DFT results

Crystal; Space group; Case; Theory; Remark; Result
In5AlP6; P-4m2; -; DFT-PBEsol; -; lowest q = 0 optical phonon frequency ν_opt (minus sign if imaginary) 48.25 1/cm
Hg3SnSeTe3; P4/mmm; on the lattice of Pb3SnSeTe3; hybrid DFT (HSE06); -; lowest q = 0 optical phonon frequency ν_opt (minus sign if imaginary) -77.55 1/cm
GaInKNaF6; F-43m, No. 216; -; PET-OMat-S+D3(BJ) (machine-learned potential); -; lowest q = 0 optical phonon frequency ν_opt (minus sign if imaginary) 12.80 1/cm
SnTiZrS6; P3m1, No. 156; +1% axial strain in the [11-20] direction; HSE06+D3(BJ); -; lowest q = 0 optical phonon frequency ν_opt (minus sign if imaginary) 29.84 1/cm
Y2Cl2I3Br; P1; on the lattice of Sc2Cl2I3Br; r2SCAN+D3(BJ); -; lowest q = 0 optical phonon frequency ν_opt (minus sign if imaginary) 45.23 1/cm
Pb3SnSe3Te; R3m, No. 160; -; hybrid DFT (HSE06); -; lowest q = 0 optical phonon frequency ν_opt (minus sign if imaginary) 34.95 1/cm
MgGeP2O8; C2/m, No. 12; -; DFT (r2SCAN); -; "lowest q = 0 optical phonon frequency ν_opt (minus sign if imaginary) 157.6 1/cm; mean high-frequency relative permittivity 2.907; orientationally averaged refractive index in the long-wavelength limit 1.705"
MnCuSb; P4/nmm, No. 129; -; MACE-MPA-0 (machine-learned potential); -; lowest q = 0 optical phonon frequency ν_opt (minus sign if imaginary) 59.04 1/cm
RuAgZn2; P4/mmm; -; vdW-DF3-opt1; -; lowest q = 0 optical phonon frequency ν_opt (minus sign if imaginary) 104.6 1/cm
AuCoSr2P; P4/mmm, No. 123; -; PET-OMat-S (machine-learned potential); -; lowest q = 0 optical phonon frequency ν_opt (minus sign if imaginary) -43.98 1/cm
Be2Hg2Zn3Te7; R3m; -; DFT-PBEsol; -; lowest q = 0 optical phonon frequency ν_opt (minus sign if imaginary) 16.77 1/cm
Zn2Cd2SeTe3; P-4m2, No. 115; -; MACE-MPA-0 (machine-learned potential); -; lowest q = 0 optical phonon frequency ν_opt (minus sign if imaginary) 29.43 1/cm
GaTa2B; P63/mmc, No. 194; -; hybrid DFT (HSE06); -; lowest q = 0 optical phonon frequency ν_opt (minus sign if imaginary) 65.84 1/cm
Mg6SeTe5; R3, No. 146; +2% isotropic strain within the (10-10) plane; DFT (r2SCAN); -; lowest q = 0 optical phonon frequency ν_opt (minus sign if imaginary) 44.20 1/cm
InB3P2As2; Cm, No. 8; -; PET-OMAD-S (machine-learned potential); -; lowest q = 0 optical phonon frequency ν_opt (minus sign if imaginary) 83.50 1/cm
RhMnTiGe; F-43m, No. 216; +0.8% isotropic strain within the (001) plane; DFT-PBEsol; -; lowest q = 0 optical phonon frequency ν_opt (minus sign if imaginary) 209.2 1/cm
AlCo3Ti2; P4/mmm, No. 123; -; DFT-PBEsol; -; lowest q = 0 optical phonon frequency ν_opt (minus sign if imaginary) 132.8 1/cm
InSbS4; P2/m, No. 10; -1.5% axial strain in the [010] direction; HSE06+D3; -; lowest q = 0 optical phonon frequency ν_opt (minus sign if imaginary) 72.79 1/cm
ZrTiZnIn; P4mm; -; HISS; -; lowest q = 0 optical phonon frequency ν_opt (minus sign if imaginary) 110.7 1/cm
Ga3CuY2; Cm, No. 8; -; DFT-PBEsol; -; "lowest q = 0 optical phonon frequency ν_opt (minus sign if imaginary) 62.09 1/cm; λ 0.610; electron mean free path (EMFP) at 300 K 3.849 nm"
CBrN; Pmmn, No. 59; under 2 GPa; rVV10; -; lowest q = 0 optical phonon frequency ν_opt (minus sign if imaginary) 73.41 1/cm
Al3PtLa2; R-3m, No. 166; -; DFT (r2SCAN); -; lowest q = 0 optical phonon frequency ν_opt (minus sign if imaginary) 81.33 1/cm
SbAsN6; R3, No. 146; -; DFT-PBEsol; -; lowest q = 0 optical phonon frequency ν_opt (minus sign if imaginary) 121.9 1/cm
SrCO3; R3m, No. 160; -1% axial strain in the [1-100] direction; MACE-MPA-0 (machine-learned potential); -; lowest q = 0 optical phonon frequency ν_opt (minus sign if imaginary) 52.92 1/cm
InTl2Co4Mn; Pmmm, No. 47; -; hybrid DFT (HSE06); doubtful: the cell isn't fully relaxed; lowest q = 0 optical phonon frequency ν_opt (minus sign if imaginary) -266.5 1/cm
RbB3S5; P1, No. 1; cell parameters taken from KB3S5; DFT-PBEsol; -; "lowest q = 0 optical phonon frequency ν_opt (minus sign if imaginary) 64.40 1/cm; mean high-frequency relative permittivity 4.522; orientationally averaged refractive index in the long-wavelength limit 2.127"
YMg2; Fd-3m, No. 227; -; HSE12s; -; lowest q = 0 optical phonon frequency ν_opt (minus sign if imaginary) 100.9 1/cm
AgCa2Ba; P4/mmm, No. 123; -; DFT-PBEsol; -; lowest q = 0 optical phonon frequency ν_opt (minus sign if imaginary) 41.94 1/cm
Ti3Pt; Pm-3n; +1.5% shear strain between [001] and [110]; hybrid DFT (HSE06); -; lowest q = 0 optical phonon frequency ν_opt (minus sign if imaginary) 117.2 1/cm
AgScSe2; R-3m; -; DFT (LDA); -; lowest q = 0 optical phonon frequency ν_opt (minus sign if imaginary) 63.95 1/cm
Rb4HClBr2; P2/m; -1% uniaxial strain along [001]; DFT-PBEsol; -; lowest q = 0 optical phonon frequency ν_opt (minus sign if imaginary) 34.74 1/cm
Al4YSr; F-43m, No. 216; +0.5% isotropic strain within the (110) plane; DFT (r2SCAN); -; lowest q = 0 optical phonon frequency ν_opt (minus sign if imaginary) 139.9 1/cm